Calculated properties

Formula & Space group & System & Theory & Remark & Cleavage energy E$_{cl}$ [J/m^2] \\
\hline
BN & P-6m2 & sheet, 4 layers & revPBE & doubtful: it includes the strain energy of another functional's geometry & -0.24 \\
ordered CuS$_{0.5}$Te$_{0.5}$ & No. 99 & freestanding sheet, 3 layers & PBE+D3 & - & 0.81 \\
ScAgP$_{2}$S$_{6}$ & No. 163 & freestanding sheet, 2 layers & r2SCAN+D3(BJ) & - & 0.31 \\
ordered GeS$_{0.5}$Se$_{0.5}$ & No. 26 & freestanding sheet, 2 layers & rVV10 & - & 0.54 \\
3R-TaS2 & R3m & sheet, 3 layers & PBE+D3(BJ) & - & 0.58 \\
TiS2 & P-3m1 & sheet, 2 layers & DFT-LDA & - & 0.38 \\
MoSeTe & No. 186 & freestanding sheet, 1 layer & DFT-LDA & - & 0.26 \\
HfSnS$_{2}$Se$_{2}$ & No. 10 & freestanding sheet, 2 layers & PET-OMAD-S+D3(BJ) (machine-learned potential) & - & 0.60 \\